DFT results

crystal; case; theory; remark; core-level Ru 3d5/2 binding-energy shift (relative to Ru bonded to 10 C in gaseous Ru(EtCp)2, after adding the adsorbate-free surface's work function) [eV]; initial-state part of the Ru 3d5/2 shift (relative to Ru bonded to 10 C in gaseous Ru(EtCp)2, after adding the adsorbate-free surface's work function) [eV]; final-state (screening) part of the Ru 3d5/2 shift (relative to Ru bonded to 10 C in gaseous Ru(EtCp)2, after adding the adsorbate-free surface's work function) [eV]
clean (110) surface of RuAl; "Ru atom (in C14H17Ru; bonded to 8 C, and to 2 Al and Ru of the surface) of reacted Ru(EtCp)2 (split into C14H17Ru (on Al and Ru) and H (on Ru)), coverage 1.00 × 10¹⁴ cm⁻²"; r2SCAN ΔSCF on r2SCAN+rVV10 geometries; "not checked against measurements; other products may be lower; less sure for a transition metal in a compound"; -0.72; 1.96; -2.68